crystal & symmetry & case & functional & remark & result \\
\hline
Ni3Ge & I4/mmm & (100) surface, 9.0 Å film & HISS & - & mean density of states in a window of roughly ±0.2 eV centred on E$_F$ 0.358 states/eV per atom \\
Y6N5F & C2/m & (010) surface, 10.3 Å film & HSE & - & mean density of states in a window of roughly ±0.2 eV centred on E$_F$ 0.171 states/eV per atom \\
MnCo4 & I4/m & (110) surface, 3.9 Å film & r2SCAN+SOC & - & mean density of states in a window of roughly ±0.2 eV centred on E$_F$ 0.703 states/eV per atom; maximum local spin moment 3.570 μB; maximum absolute site-resolved orbital moment m$_{orb}$ 0.073 μB \\
Hf$_3$Zr$_2$CN$_4$ & I4mm & - & HSE & - & mean density of states in a window of roughly ±0.2 eV centred on E$_F$ 0.240 states/eV per atom \\
SrLa$_2$Ag(110) surface & P4mm & 5.3 Å thick & v2-sregTM & - & mean density of states in a window of roughly ±0.2 eV centred on E$_F$ 1.137 states/eV per atom \\
NbMo$_2$(10-10) surface & P-3m1 & 11.6 Å thick & DFT-LDA & - & mean density of states in a window of roughly ±0.2 eV centred on E$_F$ 0.778 states/eV per atom \\
BaMg2Au & Cmcm & (001) surface, 12.6 Å film & GGA-PBEsol & - & mean density of states in a window of roughly ±0.2 eV centred on E$_F$ 0.571 states/eV per atom \\
Ti$_2$Ru & Cmcm & - & r2SCAN+D3(BJ)-ATM & - & mean density of states in a window of roughly ±0.2 eV centred on E$_F$ 0.725 states/eV per atom \\
monoclinic Pt$_3$Si(110) surface & - & 4.5 Å thick & r²SCAN & - & mean density of states in a window of roughly ±0.2 eV centred on E$_F$ 0.462 states/eV per atom \\
Ti$_2$W$_3$ & R-3m & - & DFT-LDA & - & mean density of states in a window of roughly ±0.2 eV centred on E$_F$ 1.148 states/eV per atom \\
Au$_2$CuZn$_4$ & R-3m & - & r²SCAN & - & mean density of states in a window of roughly ±0.2 eV centred on E$_F$ 0.260 states/eV per atom \\
TiTaMo$_2$(001) surface & Cmcm & 9.0 Å thick & SOGGA & - & mean density of states in a window of roughly ±0.2 eV centred on E$_F$ 1.016 states/eV per atom \\
CoTi2S4 & C2/m & (001) surface, 10.2 Å film & r2SCAN+rVV10 & - & mean density of states in a window of roughly ±0.2 eV centred on E$_F$ 0.536 states/eV per atom \\
CoAu$_2$Zn$_5$ & - & slab model of the (100) surface, approximately 8 Å thick, indexed in the ordered unit cell, with Pt on the outermost Au sites & r²SCAN & - & mean density of states in a window of roughly ±0.2 eV centred on E$_F$ 0.414 states/eV per atom \\
PdNi$_2$P & - & slab model of the (010) surface, approximately 8 Å thick, indexed in the ordered unit cell, with Pt on the outermost Pd sites & r²SCAN & - & mean density of states in a window of roughly ±0.2 eV centred on E$_F$ 0.578 states/eV per atom \\
YInBi$_2$ & - & slab model of the (110) surface, around 9 Å in thickness & DFT-LDA & doubtful & mean density of states in a window of roughly ±0.2 eV centred on E$_F$ 0.491 states/eV per atom \\
Nb$_5$Cr$_4$Fe & P4/mmm & - & optB88-vdW & - & mean density of states in a window of roughly ±0.2 eV centred on E$_F$ 0.790 states/eV per atom; spin polarisation near the Fermi level 2.72 %; maximum local spin moment 0.873 μB \\
VGeSb & - & slab model of the (100) surface, approximately 7 Å thick, indexed in the ordered unit cell, with Ta on the outermost V sites & DFT-LDA & - & mean density of states in a window of roughly ±0.2 eV centred on E$_F$ 0.823 states/eV per atom \\
ErCrO4 & I41/a & (001) surface, 5.6 Å film & GGA-PBEsol & - & mean density of states in a window of roughly ±0.2 eV centred on E$_F$ 1.673 states/eV per atom; maximum local spin moment 2.596 μB \\
TiCo$_3$Al$_2$ & P4/mmm & - & GGA-PBEsol & - & mean density of states in a window of roughly ±0.2 eV centred on E$_F$ 0.606 states/eV per atom; spin polarisation near the Fermi level 18.10 %; maximum local spin moment 0.377 μB; Hill-averaged shear modulus G$_H$ 87.51 GPa; E$_{Hill}$ 227.3 GPa; second-order elastic constant C$_{11}$ 257.0 GPa \\
TiAlV$_2$C$_4$(010) surface & C2/m & 4.4 Å thick & DFT-LDA & doubtful: the cells may differ in a second way, such as a distortion that only some of them made, so their differences needn't come from the stated change & mean density of states in a window of roughly ±0.2 eV centred on E$_F$ 0.378 states/eV per atom \\
VPtGa(110) surface & I4mm & 5.9 Å thick & HSEsol & - & mean density of states in a window of roughly ±0.2 eV centred on E$_F$ 0.404 states/eV per atom \\
NbW2Mo2S10 & Cm & sheet, 2 layers & r²SCAN & - & mean density of states in a window of roughly ±0.2 eV centred on E$_F$ 0.238 states/eV per atom \\
Ag$_2$V$_3$S$_6$Te(10-10) surface & P-62m & 9.4 Å thick & HSE & - & mean density of states in a window of roughly ±0.2 eV centred on E$_F$ 0.271 states/eV per atom \\
Y2NBi & - & (100) film, about 11 Å thick (on the ordered crystal's own axes) & r²SCAN & - & mean density of states in a window of roughly ±0.2 eV centred on E$_F$ 0.102 states/eV per atom \\
Au$_6$GeBi$_2$ & P-3m1 & - & MVS & - & mean density of states in a window of roughly ±0.2 eV centred on E$_F$ 0.270 states/eV per atom \\
Sc$_5$Bi$_4$Se(100) surface & I4/mmm & 8.3 Å thick & HSE & - & mean density of states in a window of roughly ±0.2 eV centred on E$_F$ 0.327 states/eV per atom \\
RhPd$_2$In$_6$(10-10) surface & P-3m1 & 7.8 Å thick & GGA-PBEsol & doubtful & mean density of states in a window of roughly ±0.2 eV centred on E$_F$ 0.486 states/eV per atom \\
PdCu$_3$(100) surface & I4/mmm & 5.5 Å thick & BLYP & - & mean density of states in a window of roughly ±0.2 eV centred on E$_F$ 0.264 states/eV per atom \\
YZr4N4 & I4/m & (001) surface, 4.5 Å film & WC & - & mean density of states in a window of roughly ±0.2 eV centred on E$_F$ 0.385 states/eV per atom \\
CaAuBi2 & P4/nmm & (100) surface, 11.7 Å film & GGA-PBEsol & - & mean density of states in a window of roughly ±0.2 eV centred on E$_F$ 0.495 states/eV per atom \\
Nb3MoCN2 & Immm, no. 71 & (100) surface plane, 10.9 Å slab & HISS & - & mean density of states in a window of roughly ±0.2 eV centred on E$_F$ 0.300 states/eV per atom \\